Calculated properties

Compound  Symmetry  Case  Method  Result
triclinic ordered HfPtZn$_{0.75}$Cd$_{0.25}$  #2  biaxial ε$_∥$ = -1.2%, (010) plane  r²SCAN  d$_{max}$ from Zn to its first coordination shell 3.250 Å; strain along the (010) plane normal 1.104 %
orthorhombic Zn$_4$FeMn  #71  -  GGA-PBEsol  d$_{max}$ from Zn to its first coordination shell 2.733 Å
monoclinic ordered Cd$_{0.6}$Zn$_{0.4}$Te  #8  biaxial ε$_∥$ = +1.6%, (100) plane  r²SCAN  d$_{max}$ from Zn to its first coordination shell 2.710 Å; strain along the (100) plane normal -1.385 %
orthorhombic ordered Hg$_{0.75}$Zn$_{0.25}$S$_{0.5}$Se$_{0.5}$  #35  [100] axis strained uniaxially by -3%  r²SCAN  d$_{max}$ from Zn to its first coordination shell 2.476 Å; mean ε$_{trans}$ 1.019 %
monoclinic ordered Cu$_2$Zn$_{0.5}$Cd$_{0.5}$GeSSe$_3$  #8  at 1.5 gigapascals  HSE  d$_{max}$ from Zn to its first coordination shell 2.508 Å; relative change in volume ΔV/V$_0$ -2.280 %
orthorhombic Ga$_2$AlZn$_3$Au$_6$Sr$_3$  #22  biaxial ε$_∥$ = -1%, (010) plane  r²SCAN  d$_{max}$ from Zn to its first coordination shell 2.613 Å
ZnSnP14  Pnma  -1.5% uniaxial strain along [010]  HSE  d$_{max}$ from Zn to its first coordination shell 2.492 Å; mean ε$_{trans}$ 0.375 %
monoclinic Pb$_2$SnZn$_6$Sc$_6$  #12  at 9 gigapascals  r²SCAN  d$_{max}$ from Zn to its first coordination shell 2.845 Å; relative change in volume ΔV/V$_0$ -9.076 %
wurtzite-stannite ZnCu$_2$SiSe$_4$  -  at 0.5 gigapascals  r²SCAN  d$_{max}$ from Zn to its first coordination shell 2.490 Å; relative change in volume ΔV/V$_0$ -0.713 %
orthorhombic ZnMn$_3$Ca$_4$  #25  at 3 gigapascals  r²SCAN  d$_{max}$ from Zn to its first coordination shell 2.653 Å; relative change in volume ΔV/V$_0$ -9.053 %
orthorhombic Al$_3$Zn$_3$Zr$_2$  #47  biaxial ε$_∥$ = -0.75%, (100) plane  r²SCAN  d$_{max}$ from Zn to its first coordination shell 2.869 Å; strain along the (100) plane normal 0.438 %
orthorhombic Zn$_3$SeTe$_2$  #21  biaxial ε$_∥$ = -1.5%, (001) plane  HSE  d$_{max}$ from Zn to its first coordination shell 2.674 Å; strain along the (001) plane normal 1.170 %